Simulation summary

compound; symmetry; case; method; remark; result
InGaZnO4; P2/m; Mg on Zn's site next to a vacancy of Zn, Ga and Zn ordered in rows, charge -1, spin 1/2, about C1 symmetry, nucleus: Zn with 4 O at 1.97 to 1.99 Å, 1.99 Å from the atom with the most spin; r²SCAN on HSE06 geometries; "this charge is never the stable one; the isotropic part lacks core polarization"; "⁶⁷Zn isotropic hyperfine interaction A_iso -16.1 MHz; ⁶⁷Zn dipolar hyperfine coupling T (A∥ = a_iso + 2T) -1.63 MHz"
a regular Ga-O bond near the interface of Al2O3 on Ga-terminated GaAs(001); -; 0.6 Å into the amorphous Al2O3 from interface 1, the upper cation-terminated (001) face of GaAs against Al2O3, total charge 0, reaction: Ga-O + H2 → Ga-H + H-O; r²SCAN+rVV10; "one path at one site in one model; not checked against measurements"; "formation energy of the initial state from the neutral site and gas-phase H2 0.50 eV; ΔE_TS vs. neutral site + H2(g) 1.42 eV; final-state energy, E_FS, with the bare neutral site and H2 in the gas phase as the energy zero 1.02 eV"
glassy SiO2; -; reaction Si-O + H2O → Si-OH + H-O of one molecule with one Si-O bond, for cleavage of one 1.63 Å bond selected for a low transition-state energy, where the attacked Si has 4 O neighbors and the departing O has 2 Si neighbors, with an Si–O–Si angle of 117°; r²SCAN+rVV10; a learned potential made the glass; zero-point energy correction to the pre-reaction complex energy (relative to the free gas and the empty glass) 0.06 eV
bare (0001)-oriented cobalt surface; -; "surface Co atom (bonded to 9 Co, and to Si of the adsorbate; 0.1 Å below the adsorbate-free surface's top heavy atom) beside reacted Si2Cl6 (split into Cl3Si2 (on Co) and 3 × Cl (on Co)), surface concentration Γ = 1.19 nm⁻²"; r²SCAN on r²SCAN+rVV10 geometries; other products may be lower; "Co Bader charge (ground state) -0.27 e; final-state partial charge on Co from Bader analysis, including the charge of the core hole -0.30 e; ground-state local spin moment of Co 1.47 μ_B; local spin moment of Co in the presence of the core hole 0.27 μ_B"
Si3H8* → SiH3SiH2SiH2* + H* on Si-terminated C54-TiSi2(111) (8.8 preadsorbed Si/nm²); -; 1.36 nm² surface supercell; harmonic transition-state theory on optB88-vdW//rev-vdW-DF2; the same calculation in rev-vdW-DF2 missed its lab check on clean surfaces' barriers; "log₁₀ of the forward rate constant k_f (s⁻¹) at 200 °C 3.1; log₁₀ of the forward rate constant k_f (s⁻¹) at 300 °C 4.6; log₁₀ of the forward rate constant k_f (s⁻¹) at 400 °C 5.7; log10 of the site-normalized backward rate constant in s⁻¹ at unit coverages, 300 °C 0.7; common logarithm of the reaction probability per molecule striking the surface from the gas at 300 °C -6.8"
monoclinic O2Zr; No. 14; point defect In_Zr, q = -1, w/o free-carrier scattering, directional avg.; r²SCAN + T-matrix and Boltzmann transport; "this method missed its lab check on dopants that give free carriers; the defect's scattering is probably a little low; the host's anharmonic force constants fit less well than usual"; number density of defects degrading the 300 K lattice thermal conductivity by 10% 1.8e+20 cm⁻³
bare (110)-oriented tungsten surface; -; ordered monolayer of the phosphonic acid C11H25O4P (R-PO(OH)2 → RPO3H* + ½ H2, R = 11-hydroxyundecyl), molecules packed at 4.04 per nm², 2 to a cell; BEEF-vdW on rev-vdW-DF2 geometries; "this kind of calculation missed its lab check; such changes were mostly too negative"; work function shift relative to the uncoated surface -2.95 eV
gaseous Sc(OMe); -; name: methoxoscandium; ωB97M-V without VV10//ωB97X-D3(BJ); not checked against measurements; electronic contribution to the mean static polarizability 18.6 Å³
amorphous HfO2 surface with an OH density of 6.7 nm⁻²; -; "reaction C4H12NOSi* + H* → C4H13NOSi at a full inhibitor layer of bis(dimethylamino)dimethylsilane (bound by SiMe2(NMe2)2 + H* → SiC4H12N* + C2H7N; 1.7 per nm²), 1.19 nm² surface unit cell"; transition-state theory on HSE06-D3(BJ)//r²SCAN+rVV10; "r2SCAN+rVV10 missed its lab check on layers' densities and losses; one patch of a glass that a learned potential made"; "log₁₀ of the net reaction rate per surface site (s⁻¹) at 150 °C, side reactions ignored -11.7; log₁₀ of the net reaction rate per surface site (s⁻¹) at 250 °C, side reactions ignored -5.9; log₁₀ of the net reaction rate per surface site (s⁻¹) at 350 °C, side reactions ignored -1.9; log₁₀ of the net reaction rate per surface site (s⁻¹) at 450 °C, side reactions ignored 1.0"
chlorine interstitial in the subsurface region of θ-CuAl2(001) (Al-terminated); -; Cl areal density 1.4 nm⁻², energetically preferred site in the top 2.15 Å of the solid; rev-vdW-DF2; -; "wavenumber ν̃ of the lowest of three localised chlorine vibrations in a static lattice 123 cm⁻¹; middle of the three vibrational frequencies of Cl (host atoms fixed) 169 cm⁻¹; highest of the three vibrational frequencies of Cl (host atoms fixed) 288 cm⁻¹"
*C2H6 → *C2H5 + *H over Ru(0001); -; -; RPBE//rev-vdW-DF2; -; transition-state energy referenced to the vapour-phase reactant 1.12 eV
MoO6Rh2; No. 136; DFT-r2SCAN optimised crystal structure; LAK + Boltzmann transport with a constant mean free path; "the same calculation in r2SCAN missed its lab check; it has a gap, or nearly one, in some functional, so may be no metal; the mean Hall coefficient's sign depends on the scattering that is assumed"; "ordinary low-field Hall coefficient R_H for B ∥ a at 295 K (negative for electrons) 29.2 ×10⁻¹⁰ m³/C; low-field ordinary Hall coefficient R_H at 295 K for B ∥ c -13.6 ×10⁻¹⁰ m³/C; direction-averaged initial slope dρ_H/dB of the ordinary Hall resistivity at 295 K (negative if electron-like) 14.9 ×10⁻¹⁰ m³/C"
amorphous InGaO_x (In/Ga = 3/1); -; Ga atom (bonded to 4 O at 1.81 to 1.91 Å) (the higher in coupling of 2 such), defect-free, melt-quenched sample 2; r²SCAN with semicore states; "such values missed their lab check; a learned potential made the glass"; ⁷¹Ga quadrupolar coupling constant C_Q 21.8 MHz
elementary step MoCl5* → MoCl4* + Cl* on NH-covered Mo(110) with 5.3 preadsorbed NH per nm²; -; 1.12 nm² surface supercell; r²SCAN+rVV10//rev-vdW-DF2; "the same calculation in rev-vdW-DF2 missed its lab check on clean surfaces' barriers; the layer rearranges into a higher form than its reference, and a lower one may exist; an adsorbed state may be short-lived; it may split as it lands; further bonds break past the saddle"; barrier height from the adsorbed reactant to the transition state 0.07 eV
oxygen at a Σ = 19 (331)[1-10] symmetrical tilt boundary in an fcc copper bicrystal; -; one segregated atom for every 1.11 nm² of boundary; RPBE; the same calculation in r2SCAN missed its lab check; min E_seg vs. interstitial solute in bulk Cu (E_seg < 0: segregation favored) -0.89 eV
Hf0.5Zr0.5O2:Ga (12.5 cat%) in the monoclinic P21/c phase with compensating V_O on 3.12% of sites; -; coherent with the (111) plane of the polar phase at 0% biaxial strain, in its own most stable orientation, one SQS supercell (Hf14Zr14Ga4O62); r²SCAN+rVV10; the monoclinic phase is strongly distorted; "cell volume divided by the number of cation sites 34.83 Å³; mean in-plane stress (tensile positive) 4.2 GPa"
HfCl4 adsorbed on bare α-Al2O3(0001); -; coverage 0.73 per nm², intact; RPA+rSE@PBEsol//r²SCAN+rVV10; "not checked against measurements; at best metastable, as a reacted form is lower in r2SCAN+rVV10"; binding energy to the surface (negative if bound) -4.35 eV
dissociation of adsorbed SiFI3 into SiFI2* and I* on Si-terminated t-MoSi2(112) (tetragonal); -; -; harmonic transition-state theory on RPBE//rev-vdW-DF2; -; "log10 of the site-normalized backward rate constant in s⁻¹ at unit coverages, 300 °C 8.4; common logarithm of the reaction probability per molecule striking the surface from the gas at 300 °C 0.0"
amorphous In-Ga-Zn oxide (In:Ga:Zn = 4:1:1); -; "In atom (neighbours O at 2.13, 2.17, 2.21, 2.22, 2.23 and 2.25 Å; nearest metal Zn at 3.07 Å; 2.38 Å from the defect) at interstitial H (charge +1; as a hydroxyl; nearest metals In at 2.4 Å, In at 2.6 Å, In at 2.7 Å, Zn at 2.7 Å and In at 3.1 Å)"; HSE06 on r²SCAN geometries; "such values missed their lab check, which had only other elements; a learned potential made the glass"; "C_Q(¹¹⁵In) 204 MHz; electric field gradient asymmetry parameter 0.65"
H scission step BH2OC(CH3)(CHC(CH3)(O))* → BHOC(CH3)(CHC(CH3)(O))* + H* on the (111) facet of Ir; -; -; optB88-vdW//rev-vdW-DF2; "the same calculation in rev-vdW-DF2 missed its lab check; the barrier may be far too high, as the path may not begin at the reactant's lowest pose; an earlier saddle may be higher"; "barrier height from the adsorbed reactant to the transition state 0.29 eV; transition-state energy referenced to the vapour-phase reactant -1.60 eV"
SiO2 on 4H-SiC(11-20); -; "Si atom (bonded to 3 C at 1.91 to 2.07 Å; 0.0 Å from the defect's centre; 0.6 Å into the 4H-SiC from the interface) at a Si dangling bond (backed by three C) (charge -1; 0.6 Å into the 4H-SiC from the interface) in a stack"; HSE06; one small model of the interface; ground-state intrinsic atomic orbital (IAO) charge on the silicon atom 0.36 e
the reactant complex of the gas-phase abstraction RhCl(CO)2 + H → Rh(CO)2 + HCl; -; doublet; PW6B95-D3(BJ)//ωB97X-D3(BJ); not checked against measurements; enthalpy relative to the separated reactants at 298 K -164.6 kJ mol⁻¹
dipolar dissociation (DD) channel e⁻ + SeF4 → F⁻ + [SeF3]⁺ + e⁻ (gas phase); -; -; r²SCAN-D4//ωB97X-D3(BJ); not checked against measurements; thermochemical threshold at 0 K 9.47 eV
Ge(110), with one H on each top Ge atom; -; etch step (*Ge)(*GeH)2GeH + HF(g) + NH3(g) → (*Ge)(*GeH)2GeF + H2(g) + NH3(g) (HF replacing H, with NH3 as the proton's relay), 1.36 nm² cell; transition-state theory on HSE06-D3(BJ)//r²SCAN+rVV10 with a CCSD(T) cluster correction; r2SCAN+rVV10 missed its lab check on barriers; "log10 of the rate constant in s⁻¹ for passage from the adsorbed state through the TS at 25 °C -17.4; log10 of the rate constant in s⁻¹ for passage from the adsorbed state through the TS at 250 °C -5.0; log10 of the rate constant in s⁻¹ for passage from the adsorbed state through the TS at 600 °C 1.6"